First-principles data

Y4Ru3Rh (space group P4/mmm) was studied in HSE06, where its density of states within about 0.4 eV of the Fermi energy equals 0.464 states/eV per atom.
Within PBEsol, A15 InNb3 is found to have a density of states within about 0.4 eV of the Fermi energy of 1.325 states/eV per atom.
Within r2SCAN, HfSi6TiV8 (space group C2) is found to have a density of states within about 0.4 eV of the Fermi energy of 0.728 states/eV per atom.
Within PBEsol, Cd on the Zn site (site 3 of 3) in AlZn7 (space group P-6m2) (on 1 of 21 sublattice sites) is found to have a density of states within about 0.4 eV of the Fermi energy of 0.224 states/eV per atom.
Within r2SCAN+SOC, Ga on the Al site (next to 5 Al, 4 Ni, 4 Ru and 1 Ti) in Al2NiRu2Ti (space group P4mm) (on 1 of 8 sublattice sites) is found to have a density of states within about 0.4 eV of the Fermi energy of 0.382 states/eV per atom.
Within PBEsol, F substituting for O in Sr2ScRuO6 (space group R-3) (1 in 18) (remark: not the ground state; doubtful: two programs disagree under PBEsol) is found to have a density of states within about 0.4 eV of the Fermi energy of 0.248 states/eV per atom, an electron spin polarization in an energy window around EF of -39.01 % and a net μ_spin per cell of 7.996 Bohr magnetons.
Within optB88-vdW, Al4Ba2CuGa3 (space group P-4m2) is found to have a density of states within about 0.4 eV of the Fermi energy of 0.367 states/eV per atom.
Within HSE06, a neutral vacancy on the Ba sublattice in BaCu2In (space group R-3m) (32-atom supercell) is found to have a density of states within about 0.4 eV of the Fermi energy of 0.462 states/eV per atom.
Within PBEsol, a neutral Ta-on-V antisite in Ta2V3Mo (space group R-3m) (24-atom cell) is found to have a density of states within about 0.4 eV of the Fermi energy of 0.704 states/eV per atom.
Within MS-PBEl, Mo on the Ti site in Au4Pd2Ti (space group C2/m) (on 1 of 4 sublattice sites) is found to have a density of states within about 0.4 eV of the Fermi energy of 0.461 states/eV per atom.
BiS4Sb3Sc8 (space group Fmm2) was studied in HSE06, where its density of states within about 0.4 eV of the Fermi energy equals 0.375 states/eV per atom and its formation energy referenced to the Pmmn phases of Sc2SbS and Sc2BiS equals 1.268 meV per atom.
Neutral antisite Sn on the Rh sublattice in CaRh3Sn2 (space group P6mm) (36-atom supercell) was studied in HSE06, where its density of states within about 0.4 eV of the Fermi energy equals 0.298 states/eV per atom.
Within HSE06, Cd3Ga5Mg (space group Fmm2) is found to have a density of states within about 0.4 eV of the Fermi energy of 0.346 states/eV per atom and a formation energy referenced to the I4/mmm phases of MgCd8 and MgGa8 of 31.16 meV per atom.
Within r2SCAN, B20 manganese silicide is found to have a density of states within about 0.4 eV of the Fermi energy of 0.386 states/eV per atom, an electron spin polarization in an energy window around EF of -27.84 % and a largest on-site spin moment of 2.253 Bohr magnetons. In the lab, it shows an ordered moment of 0.4 μB (cubic B20, for Mn, helimagnetic ordered state).
Within GFN1-xTB (tight binding), a neutral vacancy on the Zr sublattice (site 2 of 2) in ScSe8Zr4 (space group R-3m) (26-atom supercell) (remark: doubtful: it relaxed to a cell whose proportions differ from the given one's by over 8%) is found to have a density of states within about 0.4 eV of the Fermi energy of 2.266 states/eV per atom.
Within PBEsol, Cr2Ta (space group Fd-3m) is found to have a density of states within about 0.4 eV of the Fermi energy of 1.058 states/eV per atom.
Within vdW-DF-cx, Hf3PTe3 (space group P21/m) is found to have a density of states within about 0.4 eV of the Fermi energy of 0.377 states/eV per atom.
Within HSE06, neutral antisite Nb on the W sublattice in NbW (space group P4/nmm) (32-atom supercell) is found to have a density of states within about 0.4 eV of the Fermi energy of 0.636 states/eV per atom.
Within HSE06, Y on the Hf site (10-fold site) in Hf3In4 (space group P4/mbm) (on 1 of 12 sublattice sites) is found to have a density of states within about 0.4 eV of the Fermi energy of 0.500 states/eV per atom.
Within HSE06, the neutral Pd self-interstitial in Al6CaPd4 (space group P-6m2) (33-atom supercell) is found to have a density of states within about 0.4 eV of the Fermi energy of 0.266 states/eV per atom.
Within HISS, 4Hc-tantalum(IV) selenide (space group P63mc) is found to have a density of states within about 0.4 eV of the Fermi energy of 0.536 states/eV per atom.
Bi on the Zr site in Te4TiZr (space group P2/m) (on 1 of 4 sublattice sites) was studied in HSE06, where its density of states within about 0.4 eV of the Fermi energy equals 0.194 states/eV per atom.
Within r2SCAN-L, the neutral O self-interstitial in CoO6RhSr (space group P312) (27-atom supercell) is found to have a density of states within about 0.4 eV of the Fermi energy of 0.491 states/eV per atom, an electron spin polarization in an energy window around EF of -27.19 %, a net μ_spin per cell of 9.847 Bohr magnetons and a largest on-site spin moment of 1.069 Bohr magnetons.
A neutral vacancy on the Ag sublattice in Ag2Au3 (space group P4/m) (30-atom supercell) was studied in OFR2, where its density of states within about 0.4 eV of the Fermi energy equals 0.265 states/eV per atom.